Computed values

With r2SCAN+rVV10, we obtain for AlN (wurtzite), Mg content 8.33% and Si content 8.33% of cation sites ((0001) film at 0% biaxial strain, one quasi-random Al40Mg4Si4N48 cell) a mean Born effective charge of N (perpendicular to c) of -2.52 e and a mean Born effective charge of N (along c) of -2.67 e.